## 1L GaSe/Sn(100) interface
r2SCAN+rVV10 results
unrelaxed W_sep: 0.310 J/m2
monolayer–substrate separation: 3.49 Å
work function Φ of the contact: 4.21 eV
vacuum level change (sheet-covered minus bare surface): 0.0114 eV

## Y12Mn5C15 [P-62m]
r2SCAN results
average volume per atom: 15.1 Å³ per atom

## rhombohedral AgScO2(0001) covered by tetragonal SrMoO4(101)
r2SCAN+rVV10 with HSE06 band edges results
hole barrier from SrMoO4 into AgScO2: -2.03 eV
electron barrier from AgScO2 into SrMoO4: -0.374 eV

## cubic PbSe(110) covered by cubic Mg2Ge(110), fit 3
r2SCAN+rVV10 with HSE06 band edges results
hole barrier from Mg2Ge into PbSe: 0.812 eV
electron barrier from PbSe into Mg2Ge: 0.923 eV

## ordered ZnSe0.25S0.75 [R3m]
r2SCAN, without spin-orbit coupling, over all directions results
me*: 0.19 m₀

## cubic antiperovskite Ca3PN(110) covered by rhombohedral RbLaS2(10-14)
r2SCAN+rVV10 with HSE06 band edges results
hole barrier from RbLaS2 into Ca3PN: -3.15 eV
electron barrier from Ca3PN into RbLaS2: -1.34 eV

## cubic ZrB12(110) deposited on tetragonal TiAlN2(001) [rock salt (100)]
r2SCAN+rVV10 results
work of interfacial separation: 3.01 J/m2
shortest film–substrate distance: 1.61 Å
CPD: 2.54 eV

## orthorhombic perovskite KNbO3(010) deposited on cubic SrTiO3(110)
r2SCAN+rVV10 results
work of interfacial separation: 2.76 J/m2
shortest film–substrate distance: 2.03 Å
dipole potential step across the interface: 0.232 eV